DFT results

ordered Si0.5Ge2.5N4 [Pm, #6], neutral nitrogen-site vacancy (site 3 of 8), 28-atom cell / DFT-PBE / mean outward shift of the defect site's first shell of neighbours: -0.108 Å / largest shift of a host atom: 0.141 Å
wurtzite BeO [P63mc, #186], (11-20) slab, 8.1 Å film / PBE0@PBE / ionization potential: 9.1 eV
As3 Ga1 In2, thin (11-20)-oriented layer, about 11 Å thick ({110} on the underlying cubic axes), with N for the outermost As / HSE06@PBE / calculated smallest direct gap: 0.354 eV
MgZnSc4O8 [F-43m] / SevenNet-l3i5 (machine-learned potential) / bulk modulus: 141 GPa
Ag3 I4 Li1 [P-43m, #215] / DFT-PBEsol / lattice constant a: 6.420 Å
B2AlAsSb2 [P3m1] / DFT-PBEsol / calculated smallest direct gap: 1.210 eV
ordered ZnS0.5Se0.5 [P3m1, #156], (11-20) slab, 5.8 Å film / HSE06@PBE / calculated band gap: 3.6 eV
hcp Ru [P63/mmc], (10-10) surface, 11.6 Å film / DFT-PBE / density of states within about 0.2 eV of the Fermi level: 1.210 states/eV per atom
ordered Sc0.75In0.25N [R-3m, #166], (11-20) slab, 8.0 Å film / WC (remark: doubtful: it includes the strain energy of another functional's geometry) / surface energy: 2.7 J/m2
Mo1 Ni1 Si1 [F-43m, #216], neutral nickel-site vacancy, 24-atom cell / DFT (LDA) / density of states within about 0.4 eV of the Fermi level: 0.952 states/eV per atom / net spin moment of the cell: 0.000 μB / largest spin moment on one atom: 0.000 μB
Al, silicon on a lattice site, 1 in 27 / WC / density of states within about 0.4 eV of the Fermi level: 0.428 states/eV per atom
Li2 Nb1 O6 Ta1 [R-3, #148], tungsten-on-niobium substitution, 1 in 4 / DFT-PBE (remark: doubtful) / substitution energy: 2.5 eV
As1 Cu1 Na1 [P63/mmc, #194], titanium-on-sodium substitution, 1 in 8 / DFT-r2SCAN (remark: doubtful) / substitution energy: -0.8 eV
cuprite (Cu2O), (111) slab, 7.3 Å film / PBE+D3 / electron affinity: 4.2 eV [experimental value: Cu2O (cuprite, Pn-3m): electron affinity 3.3 eV (approximate)]
orthorhombic PdGe, (010) slab, 3.6 Å film / DFT-PBE / density of states within about 0.4 eV of the Fermi level: 0.512 states/eV per atom
CrTiS4 [Cmmm], neutral Ti vacancy, 24-atom cell / DFT-PBE / density of states within about 0.4 eV of the Fermi level: 0.604 states/eV per atom / spin polarisation near the Fermi level: 50.40 % / net spin moment of the cell: 5.276 μB / largest spin moment on one atom: 1.879 μB